Hf₄N₃ (#12) | r²SCAN | plasma frequency 3.82 eV | r.m.s. Fermi speed 4.44 ×10⁵ m/s | bulk resistivity × electron mean free path 15.9 ×10⁻¹⁶ Ω m² | minimum plasma energy ħω_p 3.44 eV | plasma frequency along the direction where it is highest 4.29 eV | product of bulk resistivity and mean free path (ρ_0λ) along the optimal axis 12.4 ×10⁻¹⁶ Ω m²
Ti₂AlSb₃ (#115) | r²SCAN | Al–Sb nearest-neighbor distance 2.70 angstrom | Ti–Sb nearest-neighbor distance 2.89 angstrom
Tl₂Ti₃O₇ (#11) | r²SCAN | Bader volume averaged over Tl sites 29.0 Å3 | Bader volume averaged over Ti sites 7.0 Å3 | Bader volume averaged over O sites 13.7 Å3
Ta₄VRu₅ (#123) | r²SCAN | volume per atom 15.3 Å^3/atom
Ca₂RhVO₆ (#14) | r²SCAN | electric field gradient (EFG) V_zz at vanadium nuclei -0.85 ×10²¹ V/m² | η_Q(V) 0.52 | absolute value of the nuclear quadrupole coupling constant of vanadium 1.06 MHz | highest zero-field quadrupole resonance frequency of the V nuclei 0.221 MHz
RhAsCl₂ (#156) | r2SCAN+rVV10 | volume per atom 21.4 Å^3/atom
HfFe₄Cu (#216) | r²SCAN | magnetization 1.29 T | spin polarization P at the Fermi energy -17 %
Rb₂TiIBr₅ (#107) | r2SCAN+rVV10 | band gap pressure coefficient -75.9 meV/GPa | calculated dE_g/d ln V 1.24 eV | calculated a_V (lowest direct gap) 1.26 eV | bulk modulus of elasticity 16.3 GPa
Ba₃PdTe₂O₉ (#164) | r²SCAN | formation energy from the elements -1.92 eV atom⁻¹
LaRu2RhB2 (Cmmm) | r²SCAN | average QTAIM charge of La 1.41 e | average QTAIM charge of Ru -0.26 e | average QTAIM charge of Rh -0.39 e | average QTAIM charge of B -0.25 e
Ti₄C₃S (#194) | r²SCAN | CIELAB lightness L* 71 | colour parameter a* 4 | CIELAB b* (+ yellow, − blue) -2 | chroma C* 4
Ca3Ir2Sn4 (C2/m) | r²SCAN | N(E_F) 0.40 per eV per atom